First-principles data

[MACE-MPA-0+D3(BJ) (machine-learned potential)] AlSbSiSe (P3m1, No. 156): single-crystal elastic constant C44 = 8.73 GPa, Poisson's ratio (Voigt–Reuss–Hill average) = 0.261